Calculated properties

body-centered cubic K, -1% uniaxial strain along [110]
functional: PBEsol
λ: 0.131
electron MFP at 300 K: 35.60 nm
experimental value: unstrained K (Im-3m): electron–phonon coupling constant 0.13 (empirical, from tunnelling, Tc and specific heat)